Simulation summary

[r2SCAN] Y-Mg-Rh compound Y₂MgRh (space group Fm3̄m, cubic): volume = 23 Å³ per atom